Simulation summary

Rb2Se3 [Cmc2_1] was studied in the study of doping limits (r²SCAN+rVV10, against HSE06's band edges), where its CBM energy minus n-type Fermi-level pinning energy equals -0.31 eV and its Fermi-level limit for hole doping, measured upward from the top of the valence band equals -0.54 eV.
Nb3GaC [Cmcm] was studied in DFT-r2SCAN, where its enthalpy of formation equals -0.58 eV/atom.
The (01-12) face of RhSi2O(PO4)3 [P321] was studied in DFT-r2SCAN, where its E_surf equals 1.70 J/m2.
Within r²SCAN+rVV10, AgIn3As2Se2 [P-4m2] is found to have a net spin moment of 0.00 Bohr magnetons per atom.
Within optB86b-vdW, stannite Cu2CdSiTe4 [I-42m] is found to have an equilibrium crystal shape (ECS) elongation of 1, a degree of flatness of the equilibrium particle shape of 1.26, a Wulff area fraction of the main facet family of 36 %, a weighted surface energy γ̄ (Wulff shape) of 0.50 J/m2, a 5 nm particle formation energy of -0.010 eV/atom and an equilibrium morphology sphericity of 0.95.
Interstitial Mn in AlS [R3m] was studied in the study of a defect (r²SCAN+rVV10, against HSE06's band edges), where its defect formation energy (DFE) with EF at the center of the band gap, under defect-favoring growth conditions equals 1.71 eV and its midgap interstitial formation energy E_form relative to the elemental phase equals 0.78 eV.
Within MS2, Li5Sr2Pd5 [Pmmm] is found to have a net spin moment of 0.00 Bohr magnetons per atom.
The (10-14) face of PbSnTe2 [R-3m] was studied in band alignment in G0W0 (on r²SCAN's bands) (remark: about 0.5 eV less on a face of like energy), where its G0W0 ionization potential equals 4.92 eV and its EA (G0W0, most stable surface) equals 4.23 eV.